Calculated properties

## CuRbS₄W in I4̄, #82
r2SCAN results
volume: 26.1 Å³ per atom

## Co₄K₆O₁₁ in C2/m, #12
r²SCAN+U results
magnetic moment: 0.00 μB per atom

## hexagonal CsNiF3 in P63/mmc
r²SCAN+U+rVV10 results
calculated band gap: 5.14 eV

## Li4CrO4 in Cmcm
r2SCAN results
density: 2.77 g/cm³
energy above competing phases: 14 meV/atom
cohesive energy: 4.52 eV/atom